* PtNi3Al4 in P4/mmm, no. 123: PBEsol lattice constant a 2.897 Å, lattice parameter c 11.81 Å, density 8.026 g/cm^3, mean nearest-neighbour (NN) spacing 2.506 Å, shortest interatomic distance 2.486 Å